crystal  symmetry  case  functional  result
ruthenium cobalt nickel silicide RuCo2Ni2Si10  I4mm  (001) biaxial strain, ε = -2.25%  GGA-PBEsol  DOS within ~0.4 eV of E_F 0.282 states/eV per atom; E_strain 7.730 meV per atom; average in-plane stress (σ_xx + σ_yy)/2 (tensile > 0) -4.265 GPa
tin telluride SnTe2  Fd-3m  (001) biaxial strain, ε = +3%  r²SCAN  DOS within ~0.4 eV of E_F 0.543 states/eV per atom